With r2SCAN, we obtain for interstitial N in HfZrO4 in Pc (net spin 1 μB at charge +4 and 0 μB at charge +3, in a metastable form at charge +3) (remark: one charge is never the lowest (negative U); one charge would lose its carrier to a band; such values missed their lab check) an effective phonon energy ħΩ in charge state +4, along the +4/+3 configuration coordinate of 33 meV, a lattice relaxation energy in charge state +3, starting from the relaxed structure of charge state +4 of 1.81 eV, a Huang–Rhys factor in charge state +3, starting from the geometry of charge state +4 of 41, an effective phonon energy ħΩ in charge state +3, along the +4/+3 configuration coordinate of 40 meV and an emission bandwidth at 0 K for electron capture by a center of charge +4 of 0.65 eV.

With r2SCAN, we obtain for a vacancy on the zinc sublattice (VZn) in sphalerite ZnTe (μ_tot(q = 0) = 0 μB, μ_tot(q = -1) = 1 μB) (remark: the spin is unsure; one vibration describes it poorly; one charge would lose its carrier to a band; such values missed their lab check) an effective phonon energy ħΩ in charge state 0, along the 0/-1 configuration coordinate of 13 meV, a Huang–Rhys factor in charge state -1, starting from the geometry of charge state 0 of 91, an effective phonon energy ħΩ in charge state -1, along the 0/-1 configuration coordinate of 17 meV and an emission bandwidth at 0 K for electron capture by a center of charge 0 of 0.24 eV.

Calculations on the oxygen–fluorine complex (O_{i}–F_{i}) in diamond cubic Si in Fd-3m (spin-polarized, total moment 1 μB at charge state 0 and 0 μB at charge state -1, not the lowest-energy structure but a metastable one at charge state 0) with r2SCAN (remark: one charge is never the lowest (negative U); such values missed their lab check) yield an effective phonon energy ħΩ in charge state 0, along the 0/-1 configuration coordinate of 24 meV, a lattice relaxation energy in charge state -1, starting from the relaxed structure of charge state 0 of 0.36 eV, a Huang–Rhys factor in charge state -1, starting from the geometry of charge state 0 of 9.9, an effective phonon energy ħΩ in charge state -1, along the 0/-1 configuration coordinate of 37 meV and an emission bandwidth at 0 K for electron capture by a center of charge 0 of 0.25 eV.

Calculations on cobalt incorporated on the yttrium sublattice (CoY) in cubic Y2O3 (Y sublattice position coordinated by 6 O atoms, mean separation 2.28 Å, total spin magnetization 3 μB (charge state +1), 4 μB (charge state 0), metastable state of the +1 defect) with r2SCAN (remark: the same atoms are lower as another defect; such values missed their lab check) yield an effective phonon energy ħΩ in charge state +1, along the +1/0 configuration coordinate of 37 meV, a lattice relaxation energy in charge state 0, starting from the relaxed structure of charge state +1 of 1.13 eV, a Huang–Rhys factor in charge state 0, starting from the geometry of charge state +1 of 32, an effective phonon energy ħΩ in charge state 0, along the +1/0 configuration coordinate of 30 meV and an emission bandwidth at 0 K for electron capture by a center of charge +1 of 0.52 eV.